Computed values

Q: What does r2SCAN+rVV10//rev-vdW-DF2 give for IrF6 on the Al/Ir-terminated (110) surface of IrAl at an initial F coverage of 9.8 atoms nm⁻² (supercell area of 1.02 nm²) (remark: the same calculation in rev-vdW-DF2 missed its lab check on clean surfaces; the surface itself rearranges; an adsorbed state may be short-lived; it may split as it lands; the layer has a lower arrangement that the search missed; the search may have missed a lower arrangement of the layer; may include a further rebuilding of the surface)?
A: The adsorption energy (negative if bound) is -5.48 eV.

Q: What does RPBE on r2SCAN geometries give for Pd migration by the vacancy mechanism in HfC [Fm-3m] (on Hf's site, paired with a vacancy of Hf) (remark: not checked against measurements)?
A: The solute-vacancy binding energy (positive if they attract) is 2.21 eV.

Q: What does LAK on r2SCAN geometries give for a Ga atom (bonded to 4 O; 3.59 Å from the defect) at an O vacancy holding two H (charge +2; as one H on metal and a hydroxyl; the missing O was bonded to 2 Ga and 1 Zn; nearest metals Ga at 1.8 Å, Ga at 1.9 Å, Zn at 3.2 Å, Ga at 3.4 Å and Ga at 3.5 Å) in a-GaZnO (Ga:Zn = 2:1) (remark: such values missed their lab check; a learned potential made the glass)?
A: The quadrupole coupling C_Q of ⁷¹Ga is 5.7 MHz.

Q: What does rev-vdW-DF2//r2SCAN+rVV10 give for the reaction GeH3(g) + H* → GeH4(g) (abstraction by a radical) at a surface Sn atom next to Ge on H-covered Ge(001)-2×1 (2.56 nm² cell) (remark: r2SCAN+rVV10 missed its lab check on barriers; no saddle was found)?
A: The overall barrier (largest rise from any state to a later one, desorption included) is 0.14 eV.